compound	symmetry	theory	result
wulfenite (PbMoO4)	I41/a	DFT (r2SCAN)	distance to the next valence band 0.20 eV
EuMgSi2O6	C2/c	DFT (r2SCAN)	volume 11.5 Å³/atom